DFT results

| Crystal | Functional | Remark | Reaction energy relative to isolated adsorbed species, without coadsorbate interactions [eV] |
|---|---|---|---|
| CH2CH(ads) → C2H2(ads) + H(ads) on the Ru(10-15) surface | optB88-vdW//rev-vdW-DF2 | not checked against measurements | -0.60 |